Calculated properties

* Sc2CoRh [Fm-3m]: r2SCAN magnetization M 0.00 Bohr magnetons per atom
* Hg2Se [C2/c]: optB86b-vdW ρ 9.81 g/cm3, energy relative to competing phases 56 meV/atom, N(EF) 0.16 per eV per atom
* SiAs2S5 [P-421m]: PET-MAD, harmonic (on a structure that the potential relaxed and DFT didn't) minimum optical mode frequency at Γ from a machine-learning force field (MLFF, imaginary modes negative) -57 cm-1, MLIP highest zone-center phonon frequency without the non-analytical correction 594 cm-1, lowest cell-doubling zone-boundary phonon frequency (MLIP, imaginary modes shown as negative) -59 cm-1, frequency of the most unstable phonon mode with a machine-learned interatomic potential (negative, or 0 if all modes are stable) -59 cm-1, upper limit of the phonon spectrum predicted by an ML potential 604 cm-1
* CeThO4 [P4/mmm]: r2SCAN average volume per atom 14.0 A^3/atom
* FeNi2Zn [I4/mmm]: r2SCAN ρ 8.65 g/cm3, energy relative to competing phases 13 meV/atom, cohesive energy of the solid 4.03 eV per atom, N(EF) 0.29 per eV per atom
* Cs2SbF5 [I4mm]: HSE06 average volume per atom 25.1 A^3/atom
* Rb2MnF5 [P4/mmm]: PBE formation energy from the elements -2.69 eV per atom
* ThIr2Sn2 [P4/nmm]: r2SCAN formation energy from the elements -0.62 eV per atom
* CrTh2VS6 [P21/c]: a study of an altermagnet's splitting in HSE06 (with r²SCAN's k-mesh correction) (remark: from a coarse k-mesh) HSE06 mean altermagnetic band splitting 0.039 eV
* AgTi2VSe6 [P312]: r²SCAN+rVV10 (remark: the magnetic order is undecided) magnetization M 0.00 Bohr magnetons per atom
* RbLuO2 [R-3m]: G0W0 with spin-orbit coupling calculated band gap Eg 5.60 eV
* Cs4FeCr2F12 [C2/m]: r²SCAN+U ρ 4.83 g/cm3, energy relative to competing phases 33 meV/atom